Simulation summary

The reaction CH3* → CH3(g) (desorption of a radical) at a surface As atom on otherwise clean GaAs(001)-c(4×4)β (a neighbouring As bears nothing, the dimer is the middle one of its block, 1.28 nm² cell) was studied in RPBE//r2SCAN+rVV10 (remark: not checked against measurements), where its desorption energy equals 0.92 eV. The reaction CH3* → CH3(g) (desorption of a radical) at a surface Si atom on 4H-polytype SiC(11-20) otherwise covered by H (neighbouring C capped by H, 1.07 nm² simulation cell) was studied in HSE06-D3(BJ)//r2SCAN+rVV10 (remark: not checked against measurements), where its desorption energy equals 3.86 eV. Within r2SCAN+rVV10, the reaction Cl* → Cl(g) (desorption of a radical) at a surface Al atom on (0001)-oriented AlN with a surface that is 2×2 reconstructed with N adatoms and otherwise covered by adsorbed hydrogen (1.00 nm² supercell) (remark: not checked against measurements) is found to have a desorption energy of 5.66 eV.